compound	space group	case	method	remark	result	experiment
Rh3Pt7	C2/m	-	SOGGA	-	calculated band gap 0.00 eV	-
orthorhombic Mo3VTe8	#25	neutral vanadium self-interstitial, 24-atom cell	r²SCAN	-	N(E) within ~0.4 eV of EF 0.216 states/eV per atom; spin polarisation in the vicinity of the Fermi level -21.00 %; net spin magnetisation per cell 0.984 μB; maximum site-projected spin moment 0.776 μB	-
antifluorite Mg2Ge	Fm-3m	(110) surface, 13.5 Å film	LDA	-	ionisation energy 4.02 eV	-
trigonal Ni2AgCuIn2(11-20) surface	#156	8.7 Å film	BLYP	-	N(E) within ~0.2 eV of EF 0.576 states/eV per atom	-
Zn2SiO4	I-42d	C substituting for Zn, 1 in 8	HSE	-	calculated widest gap in the density of states around EF 2.756 eV; calculated ε(lowest unoccupied) − ε(highest occupied) 2.756 eV	undoped Zn2SiO4 (willemite, R-3): band gap 5.4 eV
Ca2Au2Zn	P4/mbm	(100) surface, 7.3 Å film	MS0	-	calculated band gap 0.00 eV	-
tetragonal HfTiGe(001) surface	#139	22.1 Å film	WC	doubtful: it includes the strain energy of another functional's geometry	surface energy γ 1.91 J/m²	-
Zr3Ti2Zn	P4/mmm	(110) surface, 8.6 Å film	HSE	-	vacuum work function 3.97 eV	-
cubic MgYPdAu(110) surface	#216	7.2 Å film	rMS-RPBEl	-	N(E) within ~0.2 eV of EF 0.618 states/eV per atom	-
tetragonal SrMgIn3(100) surface	#119	9.3 Å film	HSE	-	vacuum work function 3.64 eV	-
tetragonal RuRh2NiAl4	#99	-	SevenNet-0 (machine-learned potential)	-	volume per atom 13.2 Å^3/atom	-
trigonal Mo2Al	#164	-	PET-MAD-S 1.6 (machine-learned potential)	-	wavenumber of the lowest-lying optical phonon at the Brillouin zone centre (negative if imaginary) 233.2 cm-1	-
orthorhombic PNF2	#36	-	rVV10	-	calculated band gap 5.40 eV	-
tetragonal SrAgAl6	#123	-	GGA-PBEsol	-	N(E) within ~0.4 eV of EF 0.272 states/eV per atom	-
hexagonal NbMoSi	#189	manganese on the molybdenum site, 16.7% Mn	GGA-PBEsol	-	N(E) within ~0.4 eV of EF 0.419 states/eV per atom	-
Ti2Al3	-	thin (100)-oriented layer, about 8 Å thick ({110} on the underlying cubic axes), with Ge for the outermost Al	LDA	-	vacuum work function 3.82 eV	-
MoPAs	C2/m	(110) surface, 5.9 Å film	r²SCAN	-	surface energy γ 1.30 J/m²	-
LiSrP	P-6m2	(11-20) surface, 6.4 Å film	HISS	-	calculated band gap 0.84 eV	-
tetragonal HfNbIn(110) surface	#107	22.6 Å film	r2SCAN+D3(BJ)	-	surface energy γ 2.10 J/m²	-
rhombohedral ZnInPSe	#160	-	HSE	-	calculated band gap 1.73 eV	-
orthorhombic Au3InSb2	#63	-	PET-OMat-S (machine-learned potential)	-	bulk modulus B0 76 GPa	-
bcc Fe	Im-3m	Ta substituting for Fe, 3.12% Ta	PBEsol+DMFT	-	maximum PM-phase persistent d-shell moment 1.827 μB; max. d-shell μ_inst 2.360 μB	-
alpha-PbO2	Pbcn	P substituting for O, 1 in 16	HSE	-	calculated widest gap in the density of states around EF 0.290 eV; calculated ε(lowest unoccupied) − ε(highest occupied) 0.000 eV	undoped PbO2 (β, P42/mnm): optical gap 1.7 eV
Ca2Zn4Ga3Al	P-4m2	Li substituting for Zn (site 2 of 3), 1 in 16	HSE	-	N(E) within ~0.4 eV of EF 0.302 states/eV per atom	-